compound; space group; case; theory; remark; result
PdAl; P213; -; DFT-HSE06; not checked against measurements; "total Fermi surface area, summed over both spins 16.8 Å⁻²; vF (Fermi-surface average) 7.68 ×10⁵ m/s; g(EF), electronic density of states per atom at the Fermi level 0.219 states/(eV atom)"
second transition state in the aqueous cleavage of the Ge-O bond of Ge(OH)3-OGe(OH)3 (a cluster model of GeO2) by HF2⁻ with NH4⁺; -; "3 further explicit waters, etchant at 1 mol/L, its parts already together, associative path; at this point: H transfer"; B3LYP-D4/C-PCM; -; "r(Ge–O_leaving) 1.950 angstrom; imaginary frequency magnitude 141 cm-1"
SiC; P63mc; recoiling C atom, 4H polytype, on one of the polytype's inequivalent sites, bonded to 4 Si, 192-atom cell at 0 K, kicked about 3° off [11-20], 36° from pointing at a bonded neighbour, on a line that passes 0.2 Å from the C atom 3.1 Å ahead, one trajectory after a recoil of 20.6 eV; r2SCAN molecular dynamics; -; ΔE_pot at 271.43 fs (relative to the pristine crystal) 13.94 eV
Ni-substituting Ag at the [001] symmetric tilt Σ5 (310) grain boundary in CsCl-type NiAl; -; one impurity atom per 0.78 nm²; DFT-PBEsol; not checked against measurements; solute-induced change in the work of separation per solute atom in the Rice-Wang model, solute staying where cleavage leaves it (negative = embrittling) -0.31 eV
bare amorphous InGaZnO4 surface; -; etch step CH3F(g) → CH3 (on 1 O) + F (on 1 In and 1 Zn) (CH3F breaking its C-F bond), surface unit cell of 1.16 nm²; r2SCAN+rVV10; one patch of a glass that a learned potential made; "ZPE correction to Ea (from the adsorbed state) -0.04 eV; ZPE correction to ETS (referenced to separated reactants) 0.00 eV; zero-point correction to the adsorption energy before reaction 0.05 eV; zero-point correction to ΔEr, infinitely separated reactants to product 0.05 eV"
fcc Rh; -; Mo at a substitutional site paired with a vacancy, most stable configuration on the diffusion path; DFT-PBEsol; this method missed its lab check; "lowest principal elastic dipole moment (positive sign: defect expands the lattice) -6.1 eV; P2, elastic dipole tensor eigenvalue with P1 ≤ P2 ≤ P3 (positive for expansion) -6.1 eV; maximum eigenvalue of the elastic dipole tensor Pij (positive = expansive) -5.8 eV"
one H atom on free-standing monolayer h-BN with a four-atom hole (one N and its three neighbours) whose 6 rim atoms are replaced by O; -; -; HSE06-D3(BJ) on r2SCAN+rVV10 geometries; "r2SCAN+rVV10 missed the one such barrier measured; partly strain, at r2SCAN+rVV10's lattice constant"; "activation barrier for migration from the landing site through the 2D layer 0.16 eV; relative energy ΔE at the permeation TS (vs. free atom) 0.13 eV; energy relative to ½ H2 (at the transition state for passing through) 2.39 eV; energy relative to an adatom on the pristine sheet (at the transition state for passing through) 0.16 eV"
Ga-doped tetragonal (P42/nmc) Hf0.5Zr0.5O2 with Ga on 12.5% of cation sites and compensating vacancies on 3.12% of O sites; -; epitaxially strained to the (001) plane of the polar phase at +2% biaxial strain, in its own lowest-energy orientation, single Hf14Zr14Ga4O62 SQS; r2SCAN+rVV10; the tetragonal cell is distorted, and is tetragonal only on average; "density 7.633 g/cm³; effective IR-active phonon frequency 262 cm-1"
gas-phase reaction Si(nPr)Cl3 + HF → Si(nPr)FCl2 + HCl; -; -; transition-state theory on r2SCAN-D4//PBE0-D3(BJ); "not checked against measurements; the barrier from the reactants' complex may be much higher"; "log10 k_eff (s⁻¹) per molecule at 100 Pa co-reactant pressure and 200 °C -8.8; log10 k_eff (s⁻¹) per molecule at 100 Pa co-reactant pressure and 300 °C -6.9; log10 k_eff (s⁻¹) per molecule at 100 Pa co-reactant pressure and 400 °C -5.5"
AlI adsorbed on Al/Rh-terminated RhAl(110); -; -; detailed balance with unit sticking on rev-vdW-DF2; this method missed its lab check on binding energies; "log10 of the desorption rate constant in s⁻¹ at 200 °C -16.0; log10 of the desorption rate constant in s⁻¹ at 300 °C -10.4; log10 of the desorption rate constant in s⁻¹ at 400 °C -6.5"
the gas-phase reaction TiCl4 + cyclo[CH2SiH2CH2SiH2] → Ti(CH2SiH2CH2SiH2Cl)Cl3; -; "second reactant: a molecular model of a carbosilane ring of two Si; surface modeled: a low-k organosilicate"; ωB97X-D3(BJ); -; "separation in the product of the titanium and chlorine atoms whose bond was cleaved 4.46 angstrom; Ti-Cl Mayer BO (cleaved bond, product) 0.00; length of the newly formed Ti–C bond in the product 1.99 angstrom; BO_Mayer(Ti–C) of the new bond in the product 1.16; length of the newly formed Si–Cl bond in the product 2.07 angstrom; BO_Mayer(Si–Cl) of the new bond in the product 1.08"
Ce-substituted Pca2₁ Hf0.5Zr0.5O2, 6.25% of cation sites; -; uniform cation-plane-crossing switching path through Pbcm (oxygen crosses), (001) film, ε_biax = -1%, one quasirandom Hf15Zr15Ce2O64 cell; r2SCAN+rVV10; "this method missed its lab check; real films switch at far lower fields"; "intrinsic coercive field from max. dE/dP along the path, forward switching 16.5 MV/cm; intrinsic coercive field from max. dE/dP along the path, backward switching 16.7 MV/cm"
[Co(C3H3O4)(H2O)5]⁺ in aqueous solution; -; "octahedral, quartet, ligand bound by 1 carboxyl O, protonated at carboxyl O; ligand, in any protonation state: malonate"; ωB97M-V/SMD//B3LYP-D4 with no outer waters; -; "Co IAO atomic charge 1.43 e; intrinsic atomic orbital charge on the malonate ligand -0.79 e; mean net charge per inner-sphere water molecule in the intrinsic atomic orbital basis 0.07 e; intrinsic atomic orbital (IAO) charge of the most positive hydrogen 0.435 e; spin population at the Co center 2.80"
the gas-phase dissociative ionization e⁻ + SiMe2I → SiMeI + CH3⁺ + 2 e⁻; -; -; ωB97M-V//ωB97X-D3(BJ); not checked against measurements; minimum energy thermochemically required for the reaction at 0 K 12.05 eV
a-HfO2 with 6.7 F/nm²; -; reaction SiMe3(NMe2) → SiMe3* + NMe2* (SiMe3(NMe2) = (dimethylamino)trimethylsilane), 1.19 nm² surface unit cell; HSE06-D3(BJ)//r2SCAN+rVV10; "r2SCAN+rVV10 missed its lab check on barriers; a lower path may exist; one patch of a glass that a learned potential made; the slab has a lower form"; "Ea from the adsorbed state 1.51 eV; ETS relative to the separated reactants -0.16 eV"
removal of one chlorine atom from an isolated MnCl2 molecule to leave MnCl; -; -; B2GP-PLYP-D3(BJ)//ωB97X-D3(BJ); not checked against measurements; bond dissociation energy D_0 4.47 eV